GGA-PBE run on ordered MnSe0.25Te0.75 (space group P4mm), +1% (001) biaxial strain, out-of-plane dimension fixed finished: net moment = 0.00 μB per atom
LDA run on V2SSe2 (space group P-3m1), pressurized to 0.5 GPa finished: net moment = 0.77 μB per atom